Task: estimate the DFT-LDA result for tetragonal Sc₂MnAgC (#123) (remark: not the ground state; doubtful).
Answer: bulk modulus 148 GPa

Q: What does MACE-MPA-0 (machine-learned potential) give for cubic TiNbMn₄ (#216)?
A: The bulk modulus is 169 GPa.

Q: What does SevenNet-0 (machine-learned potential) give for Rh2HgGa (P42/mmc)?
A: The bulk modulus is 155 GPa.

Task: estimate the DFT (PBEsol) result for tetragonal MoCoSi (#129).
Answer: bulk modulus 256 GPa

Task: estimate the SevenNet-l3i5+D3(BJ) (machine-learned potential) result for triclinic C₅H₈BrIN₂OTe (#2).
Answer: bulk modulus 16 GPa

Q: What does r2SCAN meta-GGA give for tetragonal Sc₂OsCu (#123)?
A: The bulk modulus is 122 GPa.

Q: What does PET-OMAD-S (machine-learned potential) give for cubic Ca₂ZnWO₆ (#225)?
A: The bulk modulus is 153 GPa.

Task: estimate the MACE-MPA-0 (machine-learned potential) result for Tl2LiCrH6 (P-3m1).
Answer: bulk modulus 6 GPa